First-principles data

We ran DFT-r2SCAN on Sc4In2O [I4/mmm] and found that its cutoff MFP giving half of the total lattice thermal conductivity at 300 K by the BTE with the r2SCAN meta-GGA is 44.5 nm, its four-phonon scattering rate of heat-carrying phonons normalized to their total rate at 300 K (Boltzmann equation, r2SCAN functional) is 8.9 % and its κL(isotopically pure)/κL(natural) − 1 (r2SCAN, 300 K) is 0.07 %.

We ran r2SCAN+rVV10 on ordered SnTe0.875S0.125 [R3m] and found that its cutoff MFP giving half of the total lattice thermal conductivity at 300 K by the BTE with the r2SCAN meta-GGA is 6.2 nm and its four-phonon scattering rate of heat-carrying phonons normalized to their total rate at 300 K (Boltzmann equation, r2SCAN functional) is 17.8 %.

We ran r2SCAN+rVV10 on AgCuHgGeTe4 [I-4] and found that its cutoff MFP giving half of the total lattice thermal conductivity at 300 K by the BTE with the r2SCAN meta-GGA is 78.1 nm and its four-phonon scattering rate of heat-carrying phonons normalized to their total rate at 300 K (Boltzmann equation, r2SCAN functional) is 24.9 %.

We ran DFT-r2SCAN on SrAs2P [C2/m] and found that its cutoff MFP giving half of the total lattice thermal conductivity at 300 K by the BTE with the r2SCAN meta-GGA is 19.1 nm and its four-phonon scattering rate of heat-carrying phonons normalized to their total rate at 300 K (Boltzmann equation, r2SCAN functional) is 8.5 %.

We ran DFT-r2SCAN on ScSnH [P-6m2] and found that its cutoff MFP giving half of the total lattice thermal conductivity at 300 K by the BTE with the r2SCAN meta-GGA is 22.8 nm and its four-phonon scattering rate of heat-carrying phonons normalized to their total rate at 300 K (Boltzmann equation, r2SCAN functional) is 17.4 %.

When WMo2O6 [P4_2/mnm] is calculated with DFT-r2SCAN, the cutoff MFP giving half of the total lattice thermal conductivity at 300 K by the BTE with the r2SCAN meta-GGA is 30.5 nm and the four-phonon scattering rate of heat-carrying phonons normalized to their total rate at 300 K (Boltzmann equation, r2SCAN functional) is 4.1 %.

We ran DFT-r2SCAN on SrGd2O4 [Pnma] and found that its cutoff MFP giving half of the total lattice thermal conductivity at 300 K by the BTE with the r2SCAN meta-GGA is 17.4 nm and its four-phonon scattering rate of heat-carrying phonons normalized to their total rate at 300 K (Boltzmann equation, r2SCAN functional) is 14.3 %.

We ran DFT-r2SCAN on Ca6Al2O [C2/m] and found that its cutoff MFP giving half of the total lattice thermal conductivity at 300 K by the BTE with the r2SCAN meta-GGA is 6.4 nm and its four-phonon scattering rate of heat-carrying phonons normalized to their total rate at 300 K (Boltzmann equation, r2SCAN functional) is 14.2 %.

We ran DFT-r2SCAN on PdS [P42/mmc] and found that its cutoff MFP giving half of the total lattice thermal conductivity at 300 K by the BTE with the r2SCAN meta-GGA is 130.6 nm and its four-phonon scattering rate of heat-carrying phonons normalized to their total rate at 300 K (Boltzmann equation, r2SCAN functional) is 12.1 %.

When Ti4InAlN2 [P-3m1] is calculated with r2SCAN+rVV10, the cutoff MFP giving half of the total lattice thermal conductivity at 300 K by the BTE with the r2SCAN meta-GGA is 35.6 nm and the four-phonon scattering rate of heat-carrying phonons normalized to their total rate at 300 K (Boltzmann equation, r2SCAN functional) is 5.6 %.

We ran DFT-r2SCAN on LaBiSe [P4/nmm] and found that its cutoff MFP giving half of the total lattice thermal conductivity at 300 K by the BTE with the r2SCAN meta-GGA is 17.8 nm and its four-phonon scattering rate of heat-carrying phonons normalized to their total rate at 300 K (Boltzmann equation, r2SCAN functional) is 13.5 %.

When ScNbN2 [P6_3/mmc] is calculated with DFT-r2SCAN, the cutoff MFP giving half of the total lattice thermal conductivity at 300 K by the BTE with the r2SCAN meta-GGA is 128.0 nm and the four-phonon scattering rate of heat-carrying phonons normalized to their total rate at 300 K (Boltzmann equation, r2SCAN functional) is 3.1 %.

We ran DFT-r2SCAN on Ba2Ga2O5 [Pbca] and found that its cutoff MFP giving half of the total lattice thermal conductivity at 300 K by the BTE with the r2SCAN meta-GGA is 27.3 nm and its four-phonon scattering rate of heat-carrying phonons normalized to their total rate at 300 K (Boltzmann equation, r2SCAN functional) is 10.2 %.

We ran DFT-r2SCAN on Er2InH2 [I4/mmm] and found that its cutoff MFP giving half of the total lattice thermal conductivity at 300 K by the BTE with the r2SCAN meta-GGA is 23.1 nm and its four-phonon scattering rate of heat-carrying phonons normalized to their total rate at 300 K (Boltzmann equation, r2SCAN functional) is 6.1 %.

We ran DFT-r2SCAN on Hf2AlN MAX phase and found that its cutoff MFP giving half of the total lattice thermal conductivity at 300 K by the BTE with the r2SCAN meta-GGA is 77.2 nm, its four-phonon scattering rate of heat-carrying phonons normalized to their total rate at 300 K (Boltzmann equation, r2SCAN functional) is 6.9 % and its κL(isotopically pure)/κL(natural) − 1 (r2SCAN, 300 K) is 4.02 %.

When ZrTe4 [P4/mcc] is calculated with DFT-r2SCAN, the cutoff MFP giving half of the total lattice thermal conductivity at 300 K by the BTE with the r2SCAN meta-GGA is 52.1 nm, the four-phonon scattering rate of heat-carrying phonons normalized to their total rate at 300 K (Boltzmann equation, r2SCAN functional) is 3.4 % and the κL/κL,bulk for a grain size of 50 nm (r2SCAN, 300 K) is 49.1 %.

We ran DFT-r2SCAN on Cu3AsSe2S2 [C2] and found that its cutoff MFP giving half of the total lattice thermal conductivity at 300 K by the BTE with the r2SCAN meta-GGA is 93.9 nm and its four-phonon scattering rate of heat-carrying phonons normalized to their total rate at 300 K (Boltzmann equation, r2SCAN functional) is 11.4 %.

When KGdS2 [R-3m] is calculated with DFT-r2SCAN, the cutoff MFP giving half of the total lattice thermal conductivity at 300 K by the BTE with the r2SCAN meta-GGA is 21.5 nm and the four-phonon scattering rate of heat-carrying phonons normalized to their total rate at 300 K (Boltzmann equation, r2SCAN functional) is 7.1 %.

When BiTiRuO6 [P312] is calculated with DFT-r2SCAN, the cutoff MFP giving half of the total lattice thermal conductivity at 300 K by the BTE with the r2SCAN meta-GGA is 8.1 nm and the four-phonon scattering rate of heat-carrying phonons normalized to their total rate at 300 K (Boltzmann equation, r2SCAN functional) is 14.0 %.

When Pt2InSe3 [P-3m1] is calculated with r2SCAN+rVV10, the cutoff MFP giving half of the total lattice thermal conductivity at 300 K by the BTE with the r2SCAN meta-GGA is 26.6 nm and the four-phonon scattering rate of heat-carrying phonons normalized to their total rate at 300 K (Boltzmann equation, r2SCAN functional) is 6.5 %.

We ran r2SCAN+rVV10 on MnAs2S4 [C2/m] and found that its cutoff MFP giving half of the total lattice thermal conductivity at 300 K by the BTE with the r2SCAN meta-GGA is 14.8 nm and its four-phonon scattering rate of heat-carrying phonons normalized to their total rate at 300 K (Boltzmann equation, r2SCAN functional) is 7.0 %.

When Mg3NiO4 [Pm-3m] is calculated with DFT-r2SCAN, the cutoff MFP giving half of the total lattice thermal conductivity at 300 K by the BTE with the r2SCAN meta-GGA is 206.1 nm and the Γ_4ph/Γ_total of heat-carrying phonons (r2SCAN, 300 K) is 5.79 %.

We ran DFT-r2SCAN on AgCd2GaO4 [I-42m] and found that its cutoff MFP giving half of the total lattice thermal conductivity at 300 K by the BTE with the r2SCAN meta-GGA is 2.7 nm and its four-phonon scattering rate of heat-carrying phonons normalized to their total rate at 300 K (Boltzmann equation, r2SCAN functional) is 38.0 %.

We ran r2SCAN+rVV10 on Bi8Te3 [R-3m] and found that its cutoff MFP giving half of the total lattice thermal conductivity at 300 K by the BTE with the r2SCAN meta-GGA is 16.6 nm, its four-phonon scattering rate of heat-carrying phonons normalized to their total rate at 300 K (Boltzmann equation, r2SCAN functional) is 22.0 % and its increase in lattice thermal conductivity on isotopic purification at 300 K (dispersion-corrected r2SCAN) is 0.28 %.